Q: What does HSE06 give for an O vacancy with added 2 H near the interface of amorphous Al2O3 on amorphous InGaZnO4 (0.2 Å into the amorphous InGaZnO4 from interface 1) (remark: one site in one model; a lower structure may be missing; the passivant doesn't stay bonded at the defect; an unsure charge correction; its depth differs with its charge; includes a wider rearrangement of the stack; not checked against measurements)?
A: The energy gained by binding 2 separate interstitial H atoms from 4.7 Å into a-InGaZnO₄ (positive if bound), E_F at the top of the a-InGaZnO₄ valence band is -1.33 eV and the E_b (positive = bound) vs. 2 isolated interstitial H atoms 4.7 Å into a-InGaZnO₄, E_F at midgap of a-InGaZnO₄ is -1.33 eV.